DFT results

* AuPtCa2 in P4/mmm, #123, Au-site Pd, 1 in 8: HSE12s mean density of states in a window of roughly ±0.4 eV centred on E_F 0.341 states/eV per atom
* Rh3V in Pm-3m, #221, vanadium-site Cu, 1 in 8: PBEsol mean density of states in a window of roughly ±0.4 eV centred on E_F 0.825 states/eV per atom
* Ag2Pd9Cr in P4/mmm, #123, Cr-site Mo, 1 in 4: r2SCAN (remark: not the ground state) mean density of states in a window of roughly ±0.4 eV centred on E_F 0.972 states/eV per atom, spin polarization near E_F 15.89 %, largest local magnetic moment (spin contribution) 3.330 Bohr magnetons
* ZnCuAgY3Mg3 in P-6, #174: PBEsol mean density of states in a window of roughly ±0.4 eV centred on E_F 0.846 states/eV per atom
* CuPt4Fe3 in P4/mmm, #123, Fe-site Cr (site 1 of 2), 16.7% Cr: LDA (VWN) (remark: doubtful) mean density of states in a window of roughly ±0.4 eV centred on E_F 0.817 states/eV per atom, spin polarization near E_F -33.28 %, total magnetic moment per cell 13.95 Bohr magnetons, largest local magnetic moment (spin contribution) 2.876 Bohr magnetons
* TlFe2Se2 in I4/mmm, #139, Fe-site Cu, 1 in 10: PBEsol mean density of states in a window of roughly ±0.4 eV centred on E_F 0.685 states/eV per atom, spin polarization near E_F 5.90 %, total magnetic moment per cell 23.52 Bohr magnetons, largest local magnetic moment (spin contribution) 2.477 Bohr magnetons
* ZnPd6Mo in P4/mmm, #123: WC mean density of states in a window of roughly ±0.4 eV centred on E_F 0.632 states/eV per atom
* Sr2CuO3 (distrontium cuprate) in Immm, #71, O-site P (next to 2 Cu), 1 in 15: r²SCAN+rVV10 mean density of states in a window of roughly ±0.4 eV centred on E_F 0.206 states/eV per atom
* Ba2TaRuO6 in P4/mmm, P substituting for O (next to 2 Ta), 1 in 24: r²SCAN+rVV10 mean density of states in a window of roughly ±0.4 eV centred on E_F 0.238 states/eV per atom, spin polarization near E_F -65.24 %, total magnetic moment per cell 5 Bohr magnetons, largest local magnetic moment (spin contribution) 0.804 Bohr magnetons
* InRh4NbMg2 in P4/mmm, #123, Rh-site Au, 1 in 16: HISS mean density of states in a window of roughly ±0.4 eV centred on E_F 0.282 states/eV per atom
* RuMo7N8 in P3m1, #156, neutral H interstitial, 32-atom cell: r2SCAN mean density of states in a window of roughly ±0.4 eV centred on E_F 0.327 states/eV per atom
* TiIrGe in P-62c, neutral Ir vacancy (10-fold site), 36-atom cell: r2SCAN mean density of states in a window of roughly ±0.4 eV centred on E_F 0.383 states/eV per atom
* Cu2Ag in Cm, #8: HISS mean density of states in a window of roughly ±0.4 eV centred on E_F 0.223 states/eV per atom
* In9Zr2 in P-3, #147, neutral In vacancy (10-fold site), 33-atom cell: PBEsol mean density of states in a window of roughly ±0.4 eV centred on E_F 0.413 states/eV per atom
* YSc2Al in P4/mmm, neutral Al vacancy, 32-atom cell: LDA+SOC mean density of states in a window of roughly ±0.4 eV centred on E_F 1.294 states/eV per atom
* V2HfH4 in I41/a, #88: r2SCAN mean density of states in a window of roughly ±0.4 eV centred on E_F 0.449 states/eV per atom
* W3Nb in Fm-3m, #225, neutral Nb on the W site (next to 4 Nb and 4 W), 32-atom cell: LAK mean density of states in a window of roughly ±0.4 eV centred on E_F 0.401 states/eV per atom
* NiCr4InSe8 in F-43m, #216: PBEsol (remark: doubtful) mean density of states in a window of roughly ±0.4 eV centred on E_F 0.413 states/eV per atom, spin polarization near E_F 67.59 %, largest local magnetic moment (spin contribution) 2.842 Bohr magnetons
* Sc2SbBi in Pbcm, Ge substituting for Bi, 1 in 8: PBEsol mean density of states in a window of roughly ±0.4 eV centred on E_F 0.289 states/eV per atom
* Sn3Rh4Sb in Pm, #6, neutral Sb vacancy, 32-atom cell: vdW-DF-C09 mean density of states in a window of roughly ±0.4 eV centred on E_F 0.471 states/eV per atom
* alpha-tantalum hemicarbide in P-3m1, #164, Ta-site Au, 1 in 18: PBEsol mean density of states in a window of roughly ±0.4 eV centred on E_F 0.311 states/eV per atom
* PdSi2P3 in Imm2, C substituting for P (next to 2 Pd and 2 Si), 1 in 15: HSE06 (remark: doubtful: the average over energy may be far from the value at the Fermi level itself, and can even change the other way) mean density of states in a window of roughly ±0.4 eV centred on E_F 0.077 states/eV per atom
* In3Au6Sb2 in P21/c, #14: HISS mean density of states in a window of roughly ±0.4 eV centred on E_F 0.262 states/eV per atom
* Sn3In4Au4Sb in P1, #1, neutral Au vacancy (next to 5 In and 3 Sn), 36-atom cell: PBEsol mean density of states in a window of roughly ±0.4 eV centred on E_F 0.404 states/eV per atom